DFT results

| formula | system | theory | remark | result |
|---|---|---|---|---|
| amorphous InGaO_x (In/Ga = 1/2) | O atom (bonded to 2 In and 1 Ga at 1.84 to 2.27 Å), quenched, defect-free, sample ID 7 | r2SCAN with semicore states | such values missed their lab check; a learned potential made the glass | quadrupole coupling C_Q of ¹⁷O 4.95 MHz |
| amorphous InZnO_x (In/Zn = 1/5) | O atom (bonded to 2 In and 2 Zn; 3.94 Å from the defect) at interstitial H (charge +1; as a hydroxyl; nearest metals Zn at 2.3 Å, Zn at 2.4 Å, In at 2.5 Å, In at 2.7 Å and Zn at 2.9 Å) | DFT-r2SCAN | such values missed their lab check; a learned potential made the glass | quadrupole coupling C_Q of ¹⁷O 2.34 MHz; field-gradient asymmetry η 0.14 |